Simulation summary

| Formula | Symmetry | Case | Method | Remark | Largest eigenvalue of the HSE06 hole effective mass tensor [mₑ] |
|---|---|---|---|---|---|
| ZnGa₂P₂S | Pmn2₁, No. 31 | carriers: holes | HSE | or more | 50 |